Calculated properties

NaCl-type ThAs
functional: r2SCAN+rVV10
magnetic moment per atom: 0.00 μB per atom

ThGe (space group Fm-3m)
functional: r2SCAN+rVV10
magnetic moment per atom: 0.00 μB per atom

CoK3F6 (space group Fm-3m)
functional: r2SCAN
magnetic moment per atom: 0.00 μB per atom

ZnLiSb (space group F-43m)
functional: HSE06+D3
magnetic moment per atom: 0.00 μB per atom